Calculated properties

crystal & symmetry & system & functional & remark & axial stress under uniaxial loading (tensile positive) [GPa] \\
\hline
Pb$_{3}$Sn$_{3}$S$_{4}$Se$_{2}$ & P3m1, No. 156 & under uniaxial strain of -1% in the [11$\bar{2}$0] direction & r2SCAN+SOC & - & -0.458 \\
C10H18Br2N4S2Sn & P-1 & -2.4% uniaxial strain along [010] & rVV10 & - & -0.603 \\
L12 FePd$_{3}$ & - & under uniaxial strain of -0.8% in the [110] direction & HISS & - & -1.180 \\
FeCo3Al2 & P4/mmm & +0.5% uniaxial strain along [001] & WC & - & 0.947 \\
ScNiGa & P$\bar{6}$2m, No. 189 & under uniaxial strain of -1.5% in the [1$\bar{1}$00] direction & PBEsol & - & -1.843 \\
CuBi2S3F & P21/m & +1% uniaxial strain along [010] & PBEsol & doubtful: the cells may differ in a second way, such as a distortion that only some of them made, so their differences needn't come from the stated change & -0.251 \\
K4Ag3AuZr2S8 & C2 & +1.6% uniaxial strain along [001] & PET-OMat-S (machine-learned potential) & - & 0.289 \\
Zr$_{3}$InN & Pm$\bar{3}$m, No. 221 & under uniaxial strain of -3% in the [001] direction & LDA & - & -3.359 \\
antiperovskite Ti$_{3}$AlN & - & under uniaxial strain of +3.6% in the [001] direction & BLYP & - & 1.474 \\
Ca$_{5}$Au$_{4}$Mg & P4/mmm, No. 123 & under uniaxial strain of -2.4% in the [001] direction & SOGGA & - & -0.923 \\
K$_{2}$PbCd$_{2}$Te$_{4}$ & C2/m, No. 12 & under uniaxial strain of -2% in the [100] direction & PBEsol & - & -0.826 \\
manganese diboride & P6/mmm, No. 191 & under uniaxial strain of +2.4% in the [0001] direction & PBEsol & - & 6.725 \\
lead metastannate & R$\bar{3}$, No. 148 & under uniaxial strain of +4.5% in the [1$\bar{1}$00] direction & r²SCAN & - & 5.127 \\
YbPt5 & P6/mmm & +1.6% uniaxial strain along [0001] & r²SCAN & - & 5.046 \\
Rh$_{5}$PtNi$_{4}$ & P3m1, No. 156 & under uniaxial strain of -1.2% in the [0001] direction & HSE06 & doubtful & -2.576 \\
Hg$_{4}$ZnSeTe$_{4}$ & R3m, No. 160 & under uniaxial strain of -1% in the [0001] direction & GAM & - & -0.452 \\
CuZnO$_{2}$ & P3m1, No. 156 & under uniaxial strain of +1% in the [1$\bar{1}$00] direction & PBEsol & doubtful & 1.000 \\
CsCl-type CoFe & - & +1.6% axial strain along [001] at fixed cross-section & r²SCAN & - & 4.659 \\
Sc2Cu2Ga & P4/mbm & +2.4% uniaxial strain along [110], other dimensions held & r²SCAN & - & 3.490 \\
Ga$_{7}$N$_{3}$As$_{3}$Sb & Imm2, No. 44 & under uniaxial strain of +2% in the [100] direction & r²SCAN & - & 1.350 \\
In$_{4}$AlN$_{4}$As & R3m, No. 160 & under uniaxial strain of -1.2% in the [0001] direction & r²SCAN & - & -2.518 \\
Bi2SbTe3 & P-3m1 & -4.5% uniaxial strain along [0001] & rev-vdW-DF2 & - & -1.522 \\
MgInSnSb & P4mm, No. 99 & under uniaxial strain of -1.5% in the [001] direction & PBEsol & - & -0.492 \\
Lu$_{3}$ScSb$_{4}$ & Pm$\bar{3}$m, No. 221 & +3% axial strain along [111] at fixed cross-section & r²SCAN & - & 2.824 \\
Ga$_{6}$TeSe$_{2}$S$_{3}$ & P3m1, No. 156 & under uniaxial strain of +1.5% in the [1$\bar{1}$00] direction & BEEF-vdW & - & 1.103 \\
W3Au & Pm-3n & -1.6% uniaxial strain along [111] & r²SCAN & - & -1.418 \\
In3AlP4 & R-3m & +3% uniaxial strain along [0001] & PBEsol & - & 2.488 \\